HSE06+D3(BJ) run on GeSn2Te6, 2D form (remark: doubtful: this k-mesh is coarse for a metal) finished: work function = 5.3 eV
DFT-PBE run on B2 AlRu in Pm-3m, (110) surface, 8.5 Å film finished: work function = 4.7 eV
rev-vdW-DF2 run on Pb3Se2Te in C2/c, No. 15, (010) slab, 6.6 Å thin film finished: work function = 4.6 eV
DFT-PBEsol run on GeSiTi2, slab cut parallel to the (100) plane, thickness ≈ 7 Å, indices referred to the ordered cell, Nb substituted for the outermost Ti finished: work function = 4.2 eV
DFT-PBE run on heazlewoodite (Ni3S2), (10-11) slab, 12.0 Å thin film finished: work function = 4.6 eV
DFT-PBEsol run on NbPtS4Se2Sn, 2D form (remark: doubtful) finished: work function = 4.8 eV
DFT-PBEsol run on W, slab cut parallel to the (110) plane, with a thickness of about 9 Å finished: work function = 4.9 eV
DFT-PBEsol run on LuSe, slab cut parallel to the (110) plane, with a thickness of about 10 Å finished: work function = 3.4 eV